[DFT-r2SCAN] CuAl2-type Ta₂Ni, (103) facet, spin polarisation off: vacuum work function = 4.16 eV
[DFT-r2SCAN] AcNiGa₃ (I4mm), (110) facet, spin polarisation off: γ_surf = 1.14 J/m²
[DFT-r2SCAN] Ti₂MoAu (P4/mmm): ρ = 9.94 g cm⁻³, signed distance to the hull of all other phases (positive above) = -34 meV atom⁻¹, cohesive energy E_c = 4.98 eV atom⁻¹, density of states at the Fermi level = 0.79 per eV per atom
[DFT-r2SCAN] LaCo₃SiB (P6/mmm): bulk modulus = 174 GPa
[DFT-r2SCAN] BaP8 (P-1): formation energy = -0.41 eV atom⁻¹
[the RPA on the bulk modulus (on r2SCAN's orbitals)] Sc4IrAl3 (Pmmm): RPA bulk modulus = 97.4 GPa
[DFT-r2SCAN] Ti₂VIn (Fm3̄m): bulk modulus = 107 GPa
[DFT-HSE06] Li₅PS₄Cl₂ (Amm2): calculated minimum direct band gap = 3.94 eV